Simulation summary

Nb3Se2Te4 (P3m1)
functional: LDA
volume: 24 Å3/atom

BaPt5 (P6/mmm)
functional: r2SCAN
volume: 19 Å3/atom

Mg2GeSiAs4 (I-4)
functional: SevenNet-l3i5 (machine-learned potential)
remark: without LO-TO splitting
highest optical phonon frequency at Γ: 349 cm^-1

Cs2Zn2AsSb (P-6m2)
functional: GAM
remark: without LO-TO splitting
highest optical phonon frequency at Γ: 176 cm^-1

Cu2ZnSiSSe3 (Cm), biaxially strained by +0.8% in the (001) plane
functional: PET-OMat-S+D3(BJ) (machine-learned potential)
lowest zone-centre optic mode frequency (negative when imaginary): 58.02 cm^-1

W2RuNi (Pmm2), +2% [001] uniaxial strain
functional: HSE06
lowest zone-centre optic mode frequency (negative when imaginary): 49.35 cm^-1

LaGaSi2 (P-3m1), at the lattice parameters of LaAlSi2
functional: r2SCAN
remark: without LO-TO splitting
highest optical phonon frequency at Γ: 330 cm^-1

K2Cs2SSe (P4mm)
functional: PBEsol
volume: 38 Å3/atom

SnPbSeTe (P63mc), on the lattice of SnCdSeTe
functional: r²SCAN+rVV10
lowest zone-centre optic mode frequency (negative when imaginary): -34.83 cm^-1

TaCu5 (Cmmm)
functional: r2SCAN
volume: 13 Å3/atom

Ti6Cd2Cu (Fmmm), +1.5% [010] uniaxial strain
functional: r²SCAN-L
near-Fermi-level density of states (DOS, window half-width ≈ 0.2 eV): 0.837 states/eV per atom

beta-MoSi2
functional: r2SCAN
elastic stiffness c33: 447.7 GPa
elastic stiffness c44: 156.2 GPa
Poisson's ratio (Hill): 0.203
polycrystalline longitudinal sound velocity: 8.354 km s⁻¹
shear sound speed (polycrystalline): 5.099 km s⁻¹
Debye temperature from elastic constants: 707.3 K
lab value: MoSi2 (I4/mmm): Poisson's ratio = 0.17 (298 K, approximate value), Debye temperature = 684 K

Cu2ZnPbS4 (I-42m)
functional: LDA
remark: doubtful: it includes the strain energy of another functional's geometry
E_form: -0.5 eV/atom

AgAlSiS4 (I-4), biaxially strained by -0.5% in the (001) plane
functional: MACE-MPA-0 (machine-learned potential)
strain energy: 0.145 meV/atom
average in-plane stress (tensile positive): -0.203 GPa

Ti2MoPt (Fm-3m)
functional: SCAN
near-Fermi-level density of states (DOS, window half-width ≈ 0.2 eV): 0.336 states/eV per atom
average electron speed at the Fermi level: 3.401 10⁵ m/s

LaGe2 (I41/amd), at the lattice parameters of LaSi2
functional: MACE-MPA-0 (machine-learned potential)
remark: without LO-TO splitting
highest optical phonon frequency at Γ: 271 cm^-1

EuAg2GaGe (I4mm)
functional: r2SCAN
lowest zone-centre optic mode frequency (negative when imaginary): 58.88 cm^-1

SrCu2Te2 (I4/mmm)
functional: HSE06
theoretical bandgap energy: 1.2 eV

TaWV2C4 (P3m1)
functional: PBEsol
remark: doubtful
room-temperature resistivity: 72 μΩ cm

MoSi2-type Zr2Pd
functional: r²SCAN+SOC
theoretical bandgap energy: 0.0 eV

Hf3Mn2In (Cmmm)
functional: HISS
theoretical bandgap energy: 0.0 eV

RbAuH2I4 (I222)
functional: r2SCAN
lowest zone-centre optic mode frequency (negative when imaginary): -42.39 cm^-1
ε∞ (isotropic average): 4.144
mean long-wavelength refractive index: 2.036

w-BN, -1.5% [11-20] uniaxial strain
functional: r2SCAN
theoretical bandgap energy: 5.6 eV
lab value: unstrained BN (hexagonal, P63/mmc): band gap = 5.96 eV (indirect)

Ta8MnMo (P-1), at 10 GPa
functional: r²SCAN+SOC
volume: 16 Å3/atom

NaAg3HfS4 (P-43m)
functional: TASK
hole effective mass (harmonic mean over directions): 0.813 m0

Sc2InTe2S2 (C2/m)
functional: PBEsol
mean bond length at the Sc site for 6-fold coordination: 2.728 angstrom
mean bond length at the In site for 6-fold coordination: 3.049 angstrom

rhombohedral BaTiO3, at 8 GPa
functional: GW (G₀W₀@PBE)
theoretical bandgap energy: 3.3 eV
lab value: BaTiO3 (tetragonal perovskite) at ambient pressure: band gap = 3.2 eV (approximate value)

BeCd3S4 (P-43m)
functional: r2SCAN
maximum phonon frequency at Γ (simulation cell): 453.6 cm^-1
energy relative to the composition-weighted average of CdS and BeS in their F-43m forms: 48.87 meV/atom

Al3P2As (P-4m2), at 4 GPa
functional: GFN1-xTB (tight binding)
volume: 20 Å3/atom

NiCu (R-3m)
functional: HSE06
theoretical bandgap energy: 0.0 eV

YSc2AlN4 (R3m)
functional: PET-OMAD-S (machine-learned potential)
volume: 11 Å3/atom

MnP-type VS, biaxially strained by +0.5% in the (001) plane
functional: CHGNet 0.3.0 (machine-learned potential)
remark: without LO-TO splitting
highest optical phonon frequency at Γ: 391 cm^-1